Formula & Case & Functional & Remark & Oxygen K-edge absorption threshold shift ΔE relative to the same atom in the absence of the defect [eV] & O K-edge absorption centroid shift relative to the same atom without the defect [eV] \\
\hline
low-density amorphous structure of InGaZnO$_{4}$ at 5.24 grams per cubic centimetre & O atom (of a hydroxyl; neighbours In at 2.02 Å (which has 4 O), In at 2.12 Å (5 O); H at 0.996 Å; 1.0 Å from the defect) at interstitial H (charge +1; as a hydroxyl; nearest metals Zn at 2.4 Å, In at 2.5 Å, In at 2.7 Å, In at 2.7 Å and Zn at 3.6 Å) & r2SCAN with a full core hole & such values missed their lab check; a learned potential made the glass & 1.90 & 0.98 \\